DFT results

- SrCaF4 [Cmmm]: DFT-LDA formation energy -4.08 eV/atom
- D03-ordered Fe3Al: AM05 average volume per atom 11.4 A^3/atom